According to DFT-r2SCAN, cubic perovskite PbTiO₃ (relaxed from Pmmm) (remark: doubtful: it includes the strain energy of another functional's geometry) has an energy relative to the P4mm structure of 26.75 meV/atom.